1. SrCaN (#12): vdW-DF-cx barrier to sliding 1.56 meV/Å², barrier to sliding, at the harder gap if there are two 1.56 meV/Å²
2. Sc$_2$CCl$_2$ (#166): r2SCAN+rVV10 barrier to sliding 1.03 meV/Å², barrier to sliding, at the harder gap if there are two 1.03 meV/Å²
3. Ge$_2$As$_2$S$_5$ (#164): r2SCAN+rVV10 barrier to sliding 1.74 meV/Å²
4. Sc$_6$VTe$_7$I$_7$ (#155): r2SCAN+D4 barrier to sliding 0.21 meV/Å², barrier to sliding, at the harder gap if there are two 0.26 meV/Å²